First-principles data

| compound | symmetry | case | functional | remark | result |
|---|---|---|---|---|---|
| (110) face of rutile TiO₂ without adsorbates | - | top Ti atom (originally bonded to 5 O) carrying 3 OiPr (the surface has 3 H on its O atoms), lateral cell area of 1.15 nm² | r2SCAN+rVV10 | a state may be metastable; sensitive to the slab's thickness | QTAIM charge of the Ti atom 2.31 e; sum of the Bader charges of the ligands -1.55 e; outward displacement of the Ti atom 2.33 Å; shortest Ti–surface bond length 2.01 Å; remaining back-bond count of the Ti atom to the surface 3 |
| ordered In₀.₅Al₀.₅P | No. 115 | interstitial titanium | r2SCAN meta-GGA | - | Bader charge of the Ti atom in charge state +4 1.55 e; Bader charge of the Ti atom in charge state +3 1.43 e; Bader charge of the Ti atom in charge state +2 1.29 e; Bader charge of the Ti atom in charge state +1 1.05 e; Bader charge of the Ti atom in charge state 0 0.98 e |